Calculated properties

Within binary-encounter-Bethe (BEB) theory on Hartree-Fock orbitals with an ωB97M-V threshold, gaseous IrH2Cl (name: chlorodihydridoiridium) (remark: not checked against measurements; Hartree-Fock's electronic state may differ from DFT's) is found to have a maximum total electron ionization cross section σ_max of 10.4 Å² and an electron energy at which the ionization cross section peaks of 70 eV. gaseous SiI2 (name: diiodosilylene) was studied in binary-encounter-Bethe (BEB) theory on Hartree-Fock orbitals with an ωB97M-V threshold (remark: not checked against measurements), where its maximum total electron ionization cross section σ_max equals 14.1 Å² and its electron energy at which the ionization cross section peaks equals 52 eV. Within binary-encounter-Bethe (BEB) theory on Hartree-Fock orbitals with an ωB97M-V threshold, gaseous Ge(OEt) (name: ethoxogermanium) (remark: not checked against measurements) is found to have a maximum total electron ionization cross section σ_max of 10.5 Å² and an electron energy at which the ionization cross section peaks of 70 eV. gaseous GaMeF2 (name: difluoro(methyl)gallium) was studied in binary-encounter-Bethe (BEB) theory on Hartree-Fock orbitals with an ωB97M-V threshold (remark: not checked against measurements), where its maximum total electron ionization cross section σ_max equals 7.05 Å² and its electron energy at which the ionization cross section peaks equals 103 eV. Within binary-encounter-Bethe (BEB) theory on Hartree-Fock orbitals with an ωB97M-V threshold, gaseous SiF (name: fluorosilylidyne radical) is found to have a maximum total electron ionization cross section σ_max of 4.51 Å². Within binary-encounter-Bethe (BEB) theory on Hartree-Fock orbitals with an ωB97M-V threshold, gaseous Ni(CO)(PH3) (name: carbonyl(phosphine)nickel) (remark: not checked against measurements; its ionization threshold is unsure; Hartree-Fock's electronic state may differ from DFT's) is found to have a maximum total electron ionization cross section σ_max of 10.8 Å² and an electron energy at which the ionization cross section peaks of 90 eV. gaseous Ga(NMe2)3 (name: tris(dimethylamido)gallium) was studied in binary-encounter-Bethe (BEB) theory on Hartree-Fock orbitals with an ωB97M-V threshold (remark: not checked against measurements), where its maximum total electron ionization cross section σ_max equals 26.3 Å² and its electron energy at which the ionization cross section peaks equals 76 eV. Within binary-encounter-Bethe (BEB) theory on Hartree-Fock orbitals with an ωB97M-V threshold, gaseous InMe(dmae) (name: (2-dimethylaminoethoxo)(methyl)indium) (remark: not checked against measurements) is found to have a maximum total electron ionization cross section σ_max of 20.7 Å² and an electron energy at which the ionization cross section peaks of 79 eV.